We ran optB88-vdW on Au7In2Ga2 in C2/m, monoclinic (remark: doubtful: it includes the strain energy of another functional's geometry) and found that its ΔH_f is -0.13 eV/atom. We ran r2SCAN+rVV10 on RhCuAl4 in C2/m, monoclinic and found that its DOS within ~0.2 eV of E_F is 0.280 states/eV per atom. We ran HSE06 on HfMn2Cu3 in P4/mmm, tetragonal (remark: doubtful) and found that its average volume per atom is 15.4 A^3/atom. We ran DD-RSH-CAM on IrSbP in P21/c, monoclinic and found that its calculated bandgap is 1.30 eV. When Cd2ZnS2Se in P3m1, trigonal (at 4.5 GPa) is calculated with HSE06@PBE, the calculated bandgap is 1.67 eV. When ScAlO3 (scandium orthoaluminate) in P63/mmc, hexagonal is calculated with r2SCAN, the ΔH_f is -3.17 eV/atom. We ran r2SCAN+rVV10 on Ti2TaV3C4 in P-3m1, trigonal (at 8 GPa) and found that its DOS within ~0.2 eV of E_F is 0.433 states/eV per atom, its spin polarization near E_F is 15.12 % and its largest atomic spin magnetic moment is 0.768 μB. When GaIn4AsBi4 in R3m, rhombohedral is calculated with rMS-RPBEl (remark: doubtful: it includes the strain energy of another functional's geometry), the ΔH_f is 0.02 eV/atom. We ran PET-MAD-S 1.6 (machine-learned potential) on ZrSeTe in C2/m, monoclinic (remark: doubtful: it includes the strain energy of another functional's geometry) and found that its ΔH_f is -1.32 eV/atom. We ran CHGNet 0.3.0 (machine-learned potential) on Pb4SnSe2Te3 in R-3m, rhombohedral (+2.25% biaxial strain in the (0001) plane) and found that its average volume per atom is 32.9 A^3/atom. We ran HSEsol on Al7As3Sb4 in R3, rhombohedral and found that its calculated bandgap is 1.76 eV. We ran PBEsol on Hf2Nb3Te4 in Cm, monoclinic and found that its DOS within ~0.2 eV of E_F is 0.447 states/eV per atom.